DFT results

wurtzite gallium nitride, $\mathrm{W_{Ga}}$, charge +1, spin 1, about C3v symmetry, nucleus: Ga with 4 N at 1.94 to 1.98 Å, 3.28 Å from the atom with the most spin, mean of 3 alike by DD-PBE0 on HSE06 geometries → ⁶⁹Ga quadrupole coupling constant 10.3 MHz, net unpaired spin inside the atomic Voronoi polyhedron 0.015 electrons
alpha-quartz SiO2 (space group P3221), Ga on Si's site next to S on O's site, charge 0, spin 1/2, about C1 symmetry, nucleus: Ga with 3 O at 1.76 to 1.79 Å and 1 S at 2.34 Å, part of the defect, 2.34 Å from the atom with the most spin by r²SCAN on HSE06 geometries → ⁶⁹Ga quadrupole coupling constant 52.7 MHz, net unpaired spin inside the atomic Voronoi polyhedron -0.008 electrons
β-Ga2O3 (space group C2/m), As on Ga's site, charge +1, spin 1/2, on the Ga site with 4 O at a mean 1.84 Å, about Cs symmetry, nucleus: Ga with 6 O at 1.92 to 2.11 Å, 3.54 Å from the atom with the most spin, mean of 2 alike by PBEsol on HSE06 geometries (remark: this charge is never the stable one) → ⁶⁹Ga quadrupole coupling constant 17.5 MHz, net unpaired spin inside the atomic Voronoi polyhedron 0.008 electrons
2H-aluminum nitride, ($\mathrm{Ga_{Al}}$–$\mathrm{Li_{Al}}$) defect complex, charge -1, spin 1/2, about Cs symmetry, nucleus: Ga with 4 N at 1.92 to 1.97 Å, part of the defect, 1.93 Å from the atom with the most spin by PBEsol on HSE06 geometries → ⁶⁹Ga quadrupole coupling constant 17.0 MHz, net unpaired spin inside the atomic Voronoi polyhedron -0.002 electrons